DFT results

Within r²SCAN, Ag12ZnAl6 in R-3 is found to have a ħω_p of 5.67 eV, a √⟨v_F²⟩ of 9.27 ×10⁵ m/s, an interconnect figure of merit ρλ of 14.8 ×10⁻¹⁶ Ω m², a ħω_p,min of 5.38 eV, a largest principal plasma frequency of 6.21 eV and a ρ × λ (best axis) of 12.3 ×10⁻¹⁶ Ω m².